Simulation summary

crystal; case; method; remark; net Bader charge of the bromine atom [e]; approximate partial volume of Br [Å³]; maximum host-atom displacement (Ta atom) [Å]
one bromine atom introduced into the amorphous Ru50Ta50 structure; in one cell, at the most stable site, with nearby atoms Ru 2.56, Ta 2.60, Ta 2.66, Ta 2.69, Ru 2.80, Ru 2.84, Ta 2.84, Ta 3.06 Å away; r²SCAN; "a most stable site has a host atom moved to another place, and a lower one may have been missed; a learned potential made the glass"; -0.73; 21.7; 1.81